Computed values

PBE barriers and bonds in kinetic Monte Carlo predicts that Pd on Pd(100), at 425 K and 0.2 ML/s has a decimal logarithm of the island density per square centimetre of 12.65 and an uncovered fraction of the seed surface after depositing 1 ML of 12.2 %.

PBE barriers and bonds in kinetic Monte Carlo predicts that Au on the Pd(100) seed (0.05 ML/s deposition at 342 K) has a decimal logarithm of the island density per square centimetre of 12.44 and an uncovered fraction of the seed surface after depositing 1 ML of 2.92 %.